When a surface Al atom (bonded to 6 Ru and 2 Al, and to O of the adsorbate; 0.1 Å above the adsorbate-free surface's top heavy atom) beside intact adsorbed CF3COOH on clean (110)-oriented RuAl surface (coverage = 1.00/nm2) is calculated with r2SCAN+rVV10, the length of the shortest aluminum–ruthenium bond is 2.53 Å, the longest Al–Ru bond length is 2.68 Å, the d_Al-Al is 2.95 Å and the substrate–adsorbate bond distance d(Al–O) is 1.93 Å. When rock-salt Al₀.₈₃Sc₀.₁₇N doped with 12.5 at.% Gd (cation basis) (cell and ions relaxed to zero stress, single Al₃₄Sc₈Gd₆N₄₈ SQS cell) is calculated with r2SCAN+rVV10, the effective coordination number (ECN) of Al is 5.4, the average length of bonds to Al is 2.050 Å, the effective coordination number (ECN) of Sc is 5.7, the average length of bonds to Sc is 2.179 Å, the effective coordination number (ECN) of Gd is 5.8 and the average length of bonds to Gd is 2.317 Å. We ran HSE06 ΔSCF on r2SCAN+rVV10 geometries on an O atom (in CH3O3S; bonded to S) of reacted MeSO3H (split into CH3O3S (on Hf) and H (on O)) on amorphous HfO₂ bearing 6.7 OH groups per square nanometer (coverage = 0.84/nm2) (remark: its lab check passed, but had no case like this; one small patch, and a learned potential made the glass; other products may be lower) and found that its O 1s XPS peak position on a binding-energy scale zeroed at the adsorbate-free surface's vacuum level and calibrated with one measured line is 536.22 eV and its O 1s core-level shift with respect to the substrate line is 1.87 eV. When the etch step CH3Cl(g) → CH3 (on 1 O) + Cl (on 2 In) (CH3Cl breaking its C-Cl bond) on pristine (111) facet of bixbyite-phase In₂O₃ (simulation box with 1.78 nm² in-plane area) is calculated with r2SCAN+rVV10 (remark: not checked against measurements), the adsorption energy E_ads before reaction (negative = exothermic) is -0.83 eV and the product energy relative to the separated reactants is -1.98 eV. We ran rev-vdW-DF2 on (CH₃)₃CN adsorbed on the (110) facet of Mo₅Si₃ with Si as the terminating layer (remark: this method missed its lab check) and found that its formation energy taking CH₄(g), NH₃(g) and H₂(g) as reference states is 1.43 eV. We ran ωB97M-V//r2SCAN+rVV10 on the reaction Al(hfac)* + F* + Hhfac(g) → Al(hfac)2* + HF(g) at a top Al atom (originally bonded to 5 F) on five-coordinate site of α-AlF₃(011̄2) (periodic surface cell, 1.92 nm² in area) (remark: not checked against measurements; a state may be metastable) and found that its ligand uptake energy (negative = exothermic) is 0.84 eV. When cyclo-C(CH₂CH₃)CH₂CH₂CH₂CH₂CH adsorbed on Ru(0001) is calculated with optB88-vdW//rev-vdW-DF2 (remark: the same calculation in rev-vdW-DF2 missed its lab check), the binding energy to the surface (negative if bound) is -1.44 eV and the formation energy (reference species: CH₄(g), H₂(g)) is 4.88 eV. We ran transition-state theory on rev-vdW-DF2//r2SCAN+rVV10 on the reaction C4H9S* + H2 → BuSH + H* at a full inhibitor layer of butanethiol (bound by BuSH → C4H9S* + ½ H2; 6.1 per nm²) on Cu(111) (clean surface) (A = 1.48 nm², P = 10 Pa) (remark: r2SCAN+rVV10 missed its lab check on layers' densities and losses; a higher saddle may lie on the way) and found that its base-10 logarithm of the reverse rate coefficient in s⁻¹ at 250 °C is 10.1 and its log10 of the reactive sticking coefficient at 250 °C is -13.0. We ran PBE0-D3(BJ)//ωB97X-D3(BJ) on gaseous Te(NH2) (name: amidotellurium) (remark: not checked against measurements) and found that its vertical ionization energy is 8.17 eV, its vertical EA is 1.14 eV, its AEA is 1.51 eV and its vertical electron detachment energy of the anion is 1.62 eV. We ran PBEsol on layered hexagonal phase of GaN with a scandium cation fraction of 16.7%, constrained to stay flat (in-plane lattice fixed to that of wurtzite (0001) at +1% biaxial strain, one Ga₄₀Sc₈N₄₈ special quasirandom structure) (remark: not checked against measurements) and found that its cell length a is 3.270 Å and its lattice parameter c is 4.856 Å. When the reaction Si₃H₈* + Br* → SiH₃SiH₂SiH₂* + HBr* on Si-terminated TaSi₂(101̄2) is calculated with optB88-vdW//rev-vdW-DF2 (remark: not checked against measurements), the reaction energy E_rxn, non-interacting separate adsorbates is 0.65 eV. When a sulfur-for-carbon substitution in 4H-carborundum (P6₃mc) (4H phase, neutral defect on the C h site) is calculated with PBEsol (remark: from a small supercell, whose images affect the defect strongly), the on-site IFC of S (softest axis) is 12.6 eV/Å², the on-site force constant of S along the intermediate principal axis is 18.9 eV/Å² and the largest eigenvalue of the on-site force-constant matrix of S is 19.0 eV/Å². We ran r2SCAN with semicore states on a Zn atom (bonded to 4 O at 1.91 to 2.02 Å) in glassy InGaZnO₄ (quenched structure 2, no defects) (remark: such values missed their lab check; a learned potential made the glass) and found that its nuclear quadrupole coupling constant C_Q of ⁶⁷Zn is 22.3 MHz. We ran ωB97M-V//PBE0-D3(BJ) on the gas-phase reaction MgCp(OiPr) → MgCp + OiPr (remark: not checked against measurements) and found that its DH_298 (bond dissociation enthalpy) is 405.6 kJ mol⁻¹, its free energy change ΔG for the reaction at 298 K, 1 bar is 363 kJ mol⁻¹, its free energy change ΔG for the reaction at 500 K, 1 bar is 330 kJ mol⁻¹ and its free energy change ΔG for the reaction at 700 K, 1 bar is 297 kJ mol⁻¹. We ran ωB97X-D3(BJ) on gaseous GaMe3(PH3)⁻ (doublet, anion of: trimethyl(phosphine)gallium) (remark: the ion is at best metastable) and found that its distance between the central Ga atom and a coordinating C atom is 2.029 Å, its Ga–P separation is 2.533 Å, its smallest C–Ga–C valence angle is 112 °, its maximum C-Ga-C angle is 113 °, its smallest C–Ga–P bond angle is 105 ° and its θ_max(C–Ga–P) is 109 °. We ran transition-state theory on r2SCAN+rVV10 on one Cl2 molecule in borophosphosilicate glass (BPSG) with 3 B and 2 P atoms per 14 Si atoms (Si₂₈B₆P₄O₇₅ cell) (remark: not checked against measurements; the glass is a bond-switching model; may hold only below about 10^5 Pa; uncertain by an order of magnitude or more; a real film may be far more permeable; in some cells a lower path may be missing) and found that its log₁₀[P/(mol m⁻¹ s⁻¹ Pa⁻¹)] for the dilute gas at 25 °C, 5-cell median is -40.9.